Calculated properties

Compound	Symmetry	System	Method	Wavenumber of the lowest-lying optical phonon at the Brillouin zone centre (negative if imaginary) [1/cm]
Mg2ZnO3	P-3m1	+1% uniaxial strain along [0001]	DFT-PBE	126.0